[r²SCAN with HSE06 band edges] cobalt triphosphide skutterudite, substitutional sulfur impurity at the phosphorus site (remark: further charges may be stable): transition level above valence band (+1/-1) = 0.03 eV, transition level below conduction band (+1/-1) = 0.16 eV
[HSE06] Al6Ge5 (aluminum germanide) (space group R-3c), (10-11)-oriented surface, terminated by Al over Al and Ge, from the bulk band edges: electron affinity = 3.81 eV
[r²SCAN] PtSi3P2 (014) surface (space group P1), terminated by PtSi2.5P1.5 (out of PtSi3P2) over PtSi3P2, from the bulk band edges: ionization energy = 5.02 eV
[HSE06] In1.5Sc4.5WO12 (space group R-3), randomly mixed alloy: calculated band gap = 4.58 eV